Simulation summary

| compound | space group | functional | minimum first-shell distance around La [Å] | longest La bond length in the first coordination shell [Å] |
|---|---|---|---|---|
| La₄IrSeS₂ | P2/m, no. 10 | r²SCAN | 2.861 | 3.103 |